Simulation summary

According to vdW-DF-C09, AlCuNiTi [No. 216] (+1% (001) biaxial strain, out-of-plane dimension fixed) has an electronic DOS in a window of about ±0.2 eV centered on the Fermi energy of 0.519 states/eV per atom, a ⟨v$_F$⟩ of 3.113 10⁵ m/s, an elastic strain energy of 3.016 meV atom⁻¹ and a mean in-plane stress (negative in compression) of 3.501 GPa.